With rev-vdW-DF2, we obtain for MoH2 on Si-terminated Mo5Si3(110) a shortest Mo-Si distance (adsorbate Mo, surface Si) of 2.38 Å, a d_min(Mo_ads-Mo_surf) of 2.88 Å, a shortest H-Mo distance (adsorbate H, surface Mo) of 1.86 Å and a length of the Mo–H bond in the adsorbed state of 1.96 Å.

Calculations on MoOBr4 adsorbed on Si-terminated hexagonal MoSi2(10-11) with rev-vdW-DF2 (remark: the surface itself rearranges) yield a shortest Mo-Si distance (adsorbate Mo, surface Si) of 2.51 Å, a d_min(Mo_ads-Mo_surf) of 3.10 Å, a shortest Br-Si distance (adsorbate Br, surface Si) of 2.39 Å, a shortest Br-Mo distance (adsorbate Br, surface Mo) of 2.64 Å, a shortest O-Si distance (adsorbate O, surface Si) of 1.73 Å and a largest Mo-Br bond length inside the adsorbate of 2.68 Å.